Calculated properties

optB88-vdW gives SrHgAsI (No. 166) a Voigt–Reuss–Hill shear modulus of 11.17 GPa, a Young's modulus (Voigt–Reuss–Hill average) of 29.12 GPa, a C$_{11}$ of 54.97 GPa, a C$_{12}$ of 21.00 GPa, a C$_{13}$ of 12.89 GPa and a C$_{33}$ of 30.57 GPa.

PET-OMat-S (machine-learned potential) predicts that Ti$_2$MoNi (No. 123) has a Voigt–Reuss–Hill shear modulus of 39.87 GPa, a Young's modulus (Voigt–Reuss–Hill average) of 110.3 GPa, a C$_{11}$ of 235.8 GPa, a C$_{12}$ of 155.2 GPa, a C$_{13}$ of 92.18 GPa and a C$_{33}$ of 265.3 GPa.

PET-OMat-S (machine-learned potential) predicts that InSiCN (No. 156) has a Voigt–Reuss–Hill shear modulus of 106.4 GPa, a Young's modulus (Voigt–Reuss–Hill average) of 260.2 GPa, a C$_{11}$ of 290.8 GPa, a C$_{12}$ of 82.81 GPa, a C$_{13}$ of 66.76 GPa and a C$_{33}$ of 405.6 GPa.

PET-OMAD-S (machine-learned potential) gives Lu6In2O (Fm-3m) a Voigt–Reuss–Hill shear modulus of 32.67 GPa, a Young's modulus (Voigt–Reuss–Hill average) of 84.92 GPa, a C$_{11}$ of 102.6 GPa, a C$_{12}$ of 54.59 GPa, a C$_{44}$ of 40.17 GPa and a ν (Hill average) of 0.299.

PET-OMAD-S+D3(BJ) (machine-learned potential) gives ordered Zn$_{0.25}$Cd$_{0.75}$Te (No. 160) a Voigt–Reuss–Hill shear modulus of 14.85 GPa, a Young's modulus (Voigt–Reuss–Hill average) of 40.27 GPa, a C$_{11}$ of 68.95 GPa, a C$_{12}$ of 34.96 GPa, a C$_{13}$ of 33.18 GPa and a C$_{33}$ of 79.15 GPa.

HSE06+D3(BJ) gives Al$_3$VO$_4$Cl$_4$ (No. 42) a Voigt–Reuss–Hill shear modulus of 38.23 GPa, a Young's modulus (Voigt–Reuss–Hill average) of 92.85 GPa, a max. atomic spin moment m$_s$ of 1.616 μB and a ν (Hill average) of 0.214.

DFT-PBEsol predicts that Cu$_2$HgSiSe$_2$S$_2$ (No. 42) has a Voigt–Reuss–Hill shear modulus of 26.95 GPa, a Young's modulus (Voigt–Reuss–Hill average) of 72.26 GPa, a max. Γ phonon freq. (computed cell) of 456.6 1/cm, a ΔH$_{mix}$ relative to Cu$_2$HgSiS$_4$ (I$\bar{4}$2m) and Cu$_2$HgSiSe$_4$ (I$\bar{4}$2m) of 6.629 meV per atom, a ν (Hill average) of 0.341 and a longitudinal sound velocity v$_l$ (polycrystalline) of 4.350 km s⁻¹.

GFN1-xTB (tight binding) predicts that SnSi$_3$CGe$_3$ (No. 25) has a Voigt–Reuss–Hill shear modulus of 36.22 GPa, a Young's modulus (Voigt–Reuss–Hill average) of 95.53 GPa, a ν (Hill average) of 0.319, a calculated Vickers hardness (empirical relation) of 5.469 GPa, a longitudinal sound velocity v$_l$ (polycrystalline) of 5.575 km s⁻¹ and an aggregate shear-wave velocity V$_S$ of 2.875 km s⁻¹.

PET-MAD-S 1.6 (machine-learned potential) gives Al6AsPS4 (C2/m) a Voigt–Reuss–Hill shear modulus of 42.35 GPa, a Young's modulus (Voigt–Reuss–Hill average) of 109.3 GPa, a ν (Hill average) of 0.291, a longitudinal sound velocity v$_l$ (polycrystalline) of 6.655 km s⁻¹, an aggregate shear-wave velocity V$_S$ of 3.614 km s⁻¹ and an elastic Debye temperature θ$_D$ of 467.8 K.

PET-OMAD-S (machine-learned potential) gives BaCu$_2$AlS$_4$ (No. 121) a Voigt–Reuss–Hill shear modulus of 24.62 GPa, a Young's modulus (Voigt–Reuss–Hill average) of 65.68 GPa, a ν (Hill average) of 0.334, a longitudinal sound velocity v$_l$ (polycrystalline) of 4.799 km s⁻¹, an aggregate shear-wave velocity V$_S$ of 2.399 km s⁻¹ and an elastic Debye temperature θ$_D$ of 293.4 K.

PET-OMat-S (machine-learned potential) gives Sr$_2$Mg$_2$PdPtSi$_4$ (No. 21) a Voigt–Reuss–Hill shear modulus of 46.85 GPa, a Young's modulus (Voigt–Reuss–Hill average) of 116.7 GPa, a max. Γ phonon freq. (computed cell) of 377.9 1/cm, a ΔH$_{mix}$ relative to SrMgPdSi$_2$ (I$\bar{4}$m2) and SrMgPtSi$_2$ (I$\bar{4}$m2) of 0.311 meV per atom, a ν (Hill average) of 0.246 and a longitudinal sound velocity v$_l$ (polycrystalline) of 5.102 km s⁻¹.

DFT-PBEsol gives In$_5$Al$_2$Sb$_7$ (No. 160) a Voigt–Reuss–Hill shear modulus of 22.47 GPa, a Young's modulus (Voigt–Reuss–Hill average) of 57.82 GPa, a C$_{11}$ of 78.99 GPa, a C$_{12}$ of 30.57 GPa, a C$_{13}$ of 25.58 GPa and a C$_{33}$ of 84.53 GPa.

vdW-DF2 gives BaGeTeO$_6$ (No. 188) a Voigt–Reuss–Hill shear modulus of 40.46 GPa, a Young's modulus (Voigt–Reuss–Hill average) of 105.0 GPa, a C$_{11}$ of 181.2 GPa, a C$_{12}$ of 86.85 GPa and a C$_{13}$ of 42.98 GPa.

PET-MAD-S 1.6+D3(BJ) (machine-learned potential) gives InGa$_2$Sb$_3$ (No. 119) a Voigt–Reuss–Hill shear modulus of 25.45 GPa, a Young's modulus (Voigt–Reuss–Hill average) of 64.79 GPa, a C$_{11}$ of 86.14 GPa, a C$_{12}$ of 19.51 GPa, a C$_{13}$ of 36.68 GPa and a C$_{33}$ of 70.38 GPa.

PET-OMat-S (machine-learned potential) predicts that Pb3MgS2Se2 (R3m) has a Voigt–Reuss–Hill shear modulus of 25.32 GPa, a Young's modulus (Voigt–Reuss–Hill average) of 64.90 GPa, a C$_{11}$ of 76.24 GPa, a C$_{12}$ of 33.69 GPa, a C$_{13}$ of 36.94 GPa and a C$_{33}$ of 78.68 GPa.

SevenNet-l3i5 (machine-learned potential) gives Ba$_4$Si$_2$Se$_3$S$_5$ (No. 1) a Voigt–Reuss–Hill shear modulus of 9.69 GPa, a Young's modulus (Voigt–Reuss–Hill average) of 25.57 GPa, a max. Γ phonon freq. (computed cell) of 499.3 1/cm, a ΔH$_{mix}$ relative to Ba$_2$SiSe$_4$ (P21/m) and Ba$_2$SiS$_4$ (P21/m) of 12.00 meV per atom, a ν (Hill average) of 0.319 and a longitudinal sound velocity v$_l$ (polycrystalline) of 2.997 km s⁻¹.

DFT-PBEsol predicts that HgCdZn$_2$Se$_4$ (No. 25) has a Voigt–Reuss–Hill shear modulus of 20.16 GPa, a Young's modulus (Voigt–Reuss–Hill average) of 54.17 GPa, a ν (Hill average) of 0.344, a longitudinal sound velocity v$_l$ (polycrystalline) of 3.684 km s⁻¹ and an aggregate shear-wave velocity V$_S$ of 1.797 km s⁻¹.

PET-OMat-S (machine-learned potential) predicts that Ti$_4$SnN$_2$O (No. 187) has a Voigt–Reuss–Hill shear modulus of 94.14 GPa, a Young's modulus (Voigt–Reuss–Hill average) of 240.0 GPa, a C$_{11}$ of 291.6 GPa, a C$_{12}$ of 104.0 GPa, a C$_{13}$ of 129.9 GPa and a C$_{33}$ of 290.6 GPa.

DFT-PBEsol predicts that GaAlO$_3$ (No. 8) (remark: doubtful: it relaxed to a cell whose proportions differ from the given one's by over 8%) has a Voigt–Reuss–Hill shear modulus of 54.74 GPa, a Young's modulus (Voigt–Reuss–Hill average) of 145.3 GPa, a max. Γ phonon freq. (computed cell) of 838.0 1/cm, a ν (Hill average) of 0.327, a longitudinal sound velocity v$_l$ (polycrystalline) of 7.667 km s⁻¹ and an aggregate shear-wave velocity V$_S$ of 3.886 km s⁻¹.

MACE-MPA-0 (machine-learned potential) gives monoclinic Mg₂BeHgZn₂Te₆ (C2) a Voigt–Reuss–Hill shear modulus of 16.50 GPa, a Young's modulus (Voigt–Reuss–Hill average) of 43.67 GPa, a max. Γ phonon freq. (computed cell) of 440.5 1/cm, a ΔH$_{mix}$ relative to MgHgZnTe$_3$ (Imm2) and MgBeZnTe$_3$ (Imm2) of -1.813 meV per atom, a ν (Hill average) of 0.323 and a longitudinal sound velocity v$_l$ (polycrystalline) of 3.509 km s⁻¹.

MACE-MPA-0 (machine-learned potential) gives CaInAlTe$_4$ (No. 125) a Voigt–Reuss–Hill shear modulus of 11.43 GPa, a Young's modulus (Voigt–Reuss–Hill average) of 29.43 GPa, a C$_{11}$ of 28.01 GPa, a C$_{12}$ of 19.50 GPa, a C$_{13}$ of 14.08 GPa and a C$_{33}$ of 63.65 GPa.

MACE-MPA-0 (machine-learned potential) predicts that BaSr$_5$O$_6$ (No. 189) has a Voigt–Reuss–Hill shear modulus of 38.93 GPa, a Young's modulus (Voigt–Reuss–Hill average) of 99.15 GPa, a max. Γ phonon freq. (computed cell) of 427.5 1/cm, a ΔH$_{mix}$ relative to BaO (P63/mmc) and SrO (P63/mmc) of 14.13 meV per atom, a ν (Hill average) of 0.273 and a longitudinal sound velocity v$_l$ (polycrystalline) of 4.949 km s⁻¹.

PET-OMat-S (machine-learned potential) gives Be3CdZn2Se6 (P3m1) a Voigt–Reuss–Hill shear modulus of 29.92 GPa, a Young's modulus (Voigt–Reuss–Hill average) of 76.93 GPa, a C$_{11}$ of 97.15 GPa, a C$_{12}$ of 39.28 GPa, a C$_{13}$ of 32.57 GPa and a C$_{33}$ of 139.9 GPa.

PET-MAD-S 1.6 (machine-learned potential) predicts that Cd$_2$SrS$_3$ (No. 71) has a Voigt–Reuss–Hill shear modulus of 29.74 GPa, a Young's modulus (Voigt–Reuss–Hill average) of 77.71 GPa, a ν (Hill average) of 0.306, a longitudinal sound velocity v$_l$ (polycrystalline) of 4.617 km s⁻¹, an aggregate shear-wave velocity V$_S$ of 2.439 km s⁻¹ and an elastic Debye temperature θ$_D$ of 287.0 K.

MACE-MPA-0 (machine-learned potential) predicts that Y3Sc2AlN6 (C2/m) has a Voigt–Reuss–Hill shear modulus of 113.7 GPa, a Young's modulus (Voigt–Reuss–Hill average) of 282.4 GPa, a ν (Hill average) of 0.242, a longitudinal sound velocity v$_l$ (polycrystalline) of 8.118 km s⁻¹, an aggregate shear-wave velocity V$_S$ of 4.739 km s⁻¹ and an elastic Debye temperature θ$_D$ of 669.3 K.

PET-OMAD-S (machine-learned potential) predicts that LaPdSb (No. 216) has a Voigt–Reuss–Hill shear modulus of 29.98 GPa, a Young's modulus (Voigt–Reuss–Hill average) of 80.57 GPa, a C$_{11}$ of 141.6 GPa, a C$_{12}$ of 58.18 GPa, a C$_{44}$ of 23.97 GPa and a ν (Hill average) of 0.344.

DFT (LDA) gives Sn$_2$Sb$_2$STe$_4$ (No. 164) a Voigt–Reuss–Hill shear modulus of 28.77 GPa, a Young's modulus (Voigt–Reuss–Hill average) of 71.24 GPa, a C$_{11}$ of 90.17 GPa, a C$_{12}$ of 24.10 GPa, a C$_{13}$ of 31.48 GPa and a C$_{33}$ of 59.10 GPa.

PET-OMAD-S+D3(BJ) (machine-learned potential) predicts that CdZn$_4$S$_2$Te$_3$ (No. 8) has a Voigt–Reuss–Hill shear modulus of 23.18 GPa, a Young's modulus (Voigt–Reuss–Hill average) of 61.61 GPa, a ν (Hill average) of 0.329, a longitudinal sound velocity v$_l$ (polycrystalline) of 4.032 km s⁻¹, an aggregate shear-wave velocity V$_S$ of 2.036 km s⁻¹ and an elastic Debye temperature θ$_D$ of 234.4 K.

DFT-r2SCAN gives Hg$_2$Cd$_3$SSe$_4$ (No. 44) a Voigt–Reuss–Hill shear modulus of 14.92 GPa, a Young's modulus (Voigt–Reuss–Hill average) of 40.88 GPa, a ν (Hill average) of 0.370, a longitudinal sound velocity v$_l$ (polycrystalline) of 3.373 km s⁻¹ and an aggregate shear-wave velocity V$_S$ of 1.532 km s⁻¹.

DFT-PBEsol gives Cs6H4IBr (C2/m) a Voigt–Reuss–Hill shear modulus of 5.98 GPa, a Young's modulus (Voigt–Reuss–Hill average) of 14.77 GPa, a max. Γ phonon freq. (computed cell) of 628.6 1/cm, a ΔH$_{mix}$ relative to Cs$_3$H$_2$Br (P$\bar{3}$m1) and Cs$_3$H$_2$I (P$\bar{3}$m1) of 2.471 meV per atom, a ν (Hill average) of 0.234 and a longitudinal sound velocity v$_l$ (polycrystalline) of 2.143 km s⁻¹.

PET-OMAD-S (machine-learned potential) gives ordered In$_{0.6}$Ga$_{0.4}$N (No. 160) a Voigt–Reuss–Hill shear modulus of 62.16 GPa, a Young's modulus (Voigt–Reuss–Hill average) of 163.1 GPa, a C$_{11}$ of 238.0 GPa, a C$_{12}$ of 98.15 GPa, a C$_{13}$ of 84.45 GPa and a C$_{33}$ of 294.8 GPa.

PET-MAD-S 1.6 (machine-learned potential) predicts that RbSnTe$_2$F (No. 11) has a Voigt–Reuss–Hill shear modulus of 11.35 GPa, a Young's modulus (Voigt–Reuss–Hill average) of 28.32 GPa, a ν (Hill average) of 0.247, a longitudinal sound velocity v$_l$ (polycrystalline) of 2.568 km s⁻¹, an aggregate shear-wave velocity V$_S$ of 1.488 km s⁻¹ and an elastic Debye temperature θ$_D$ of 156.5 K.